Computed values

Calculations on Cs2SnBr3ClI2 [No. 42] with rSCAN (remark: doubtful: it includes the strain energy of another functional's geometry) yield a Cs2SnBr4I2–Cs2SnCl4I2 mixing energy (I4/mmm endmembers as reference) of 1.583 meV atom⁻¹. With rSCAN, we obtain for Cs2SnBr2Cl2I2 [No. 69] (remark: doubtful: it includes the strain energy of another functional's geometry) a Cs2SnBr4I2–Cs2SnCl4I2 mixing energy (I4/mmm endmembers as reference) of 2.596 meV atom⁻¹.